{"formula": "Sn3SSe5", "case": "sheet", "xc": "r²SCAN", "remark": "doubtful", "electron affinity χ [eV]": 5.2}